A C atom (in C4H10Al; bonded to 2 H, C and Al; one of 2 alike) of reacted AlEt3 (split into C4H11AlO (with OH from the slab, with no bond to the surface) and C2H5 (on Si)) on Si0.5Ge0.5(100) surface with OH bound to the Si atom and H to the Ge atom of each dimer, on alternating sides of the row (surface coverage 0.82 nm⁻²) was studied in HSE06 ΔSCF on r2SCAN+rVV10 geometries (remark: its lab check passed, but had no case like this; one random arrangement of the alloy; other products may be lower), where its C 1s binding energy (referenced to the vacuum level of the adsorbate-free surface, calibrated to one measured line) equals 288.63 eV.

A surface O atom (bonded to H and Ga, and to Si of the adsorbate; donating an H bond to Cl; 0.2 Å below the adsorbate-free surface's top heavy atom) beside reacted SiMe3Cl (split into C3H9Si (on O) and Cl (on Ga)) on hydroxylated β-Ga2O3(010) surface with 5.8 terminal and 5.8 bridging OH groups per nm² (surface coverage 0.73 nm⁻²) was studied in HSE06 ΔSCF on r2SCAN+rVV10 geometries (remark: its lab check passed, but had no case like this; other products may be lower), where its O 1s binding energy (referenced to the vacuum level of the adsorbate-free surface, calibrated to one measured line) equals 538.20 eV and its E_B(O 1s) − E_B(substrate O 1s) equals 2.45 eV.